First-principles data

We ran DD-PBE0 on HSE06 geometries on the H–Au complex (Hᵢ–Au_Si) in diamond cubic elemental silicon (space group Fd-3m, #227) (charge -1, spin 1/2, about C1 symmetry, nucleus: Si with 4 Si at 2.36 to 2.37 Å, 3.81 Å from the atom with the most spin) and found that its net spin on the atom (in its Voronoi cell) is 0.034 electrons.